Simulation summary

formula & symmetry & system & functional & mean density of states in a window of roughly ±0.2 eV centred on EF [states/eV per atom] \\
\hline
TaRhNiCu & I4̄m2, no. 119 & (100)-oriented surface, 7.6 Å thick & DFT (PBEsol) & 0.857 \\